{"formula": "TiRhAs", "sg": "P31m", "xc": "r²SCAN+SOC", "DOS within ~0.4 eV of EF [states/eV per atom]": 0.667}
{"formula": "HfTiSi", "sg": "Pnma", "case": "neutral Ti interstitial, 24-atom cell", "xc": "r2SCAN", "DOS within ~0.4 eV of EF [states/eV per atom]": 0.798}
{"formula": "Pt₂Se₃Te", "sg": "P3m1", "xc": "r2SCAN", "DOS within ~0.4 eV of EF [states/eV per atom]": 0.282}
{"formula": "HfO₁₆Si₄TiZr₂", "sg": "P-4m2", "xc": "MACE-MPA-0+D3(BJ) (machine-learned potential)", "modulus of rigidity (Hill average) [GPa]": 97.52, "E_Hill [GPa]": 254.0, "maximum zone-centre phonon frequency ω_max of the modelled cell [cm-1]": 1046, "ZrTiSi₂O₈–HfZrSi₂O₈ mixing energy (I-4m2 endmembers as reference) [meV/atom]": 2.637, "polycrystalline Poisson's ratio ν (Hill average)": 0.302, "polycrystalline P-wave velocity [km/s]": 8.302}
{"formula": "CuRh₈", "sg": "I4/mmm", "xc": "HSE06", "computed energy gap [eV]": 0.0}
{"formula": "FeMn₄Ti₅", "sg": "P4/mmm", "case": "(101)-oriented surface, 5.8 Å thick film", "xc": "r2SCAN", "remark": "doubtful", "computed energy gap [eV]": 0.0}
{"formula": "Ta₃W", "sg": "R-3m", "xc": "r2SCAN", "DOS within ~0.2 eV of EF [states/eV per atom]": 0.996, "average Fermi velocity [10⁵ m/s]": 5.932}
{"formula": "Al₃CuHf₃NiPd", "sg": "P-6", "xc": "PET-OMat-S (machine-learned potential)", "atomic volume [Å³/atom]": 17}
{"formula": "Pt3Ni2Al", "sg": "Cmmm", "case": "(010) surface, 5.8 Å film", "xc": "PBEsol", "surface formation energy [J m⁻²]": 2.3}
{"formula": "GeSi₅", "sg": "Pmn2₁", "case": "(010)-oriented surface, H-terminated 11.6 Å slab", "xc": "LDA", "EA [eV]": 3.9}
{"formula": "Sn8Si7C", "sg": "P1", "case": "Bi substituting for Si (site 7 of 7), 1 in 14", "xc": "r2SCAN", "cell length a [Å]": 4.201, "b [Å]": 9.374, "cell length c [Å]": 11.09, "average distance from the impurity site to the 4 nearest atoms [Å]": 2.848, "relative change in mean atomic volume [%]": 2.481}
{"formula": "Mn₃Rb₂S₄", "sg": "C2/m", "case": "neutral manganese-site vacancy (site 1 of 2), simulation box of 36 atoms", "xc": "r²SCANh", "remark": "not the ground state", "computed width of the largest electronic gap close to EF [eV]": 1.515, "net μ_spin per cell [μB]": 53, "maximum local spin moment [μB]": 4.394}
{"formula": "O₈Sr₂Zr₃", "sg": "C2/m", "xc": "MACE-MPA-0+D3(BJ) (machine-learned potential)", "bulk modulus B0 [GPa]": 102}
{"formula": "GaRhZn₂", "sg": "P2₁/m", "case": "(010)-oriented surface, 6.2 Å thick film", "xc": "PET-OMAD-S (machine-learned potential)", "surface formation energy [J m⁻²]": 1.3}
{"formula": "Ba₂Pd₆SbSn", "sg": "C2/m", "case": "neutral barium-site vacancy, pure-element reservoirs, 30-atom supercell", "xc": "PBEsol", "ΔEf [eV]": 4.1}
{"formula": "CdCl₅Cs₃", "sg": "I4/mcm", "case": "indium atom occupying a cadmium lattice site, 1 out of 4", "xc": "HSE06", "remark": "doubtful: it includes the strain energy of another functional's geometry", "substitution energy [eV]": 1.4}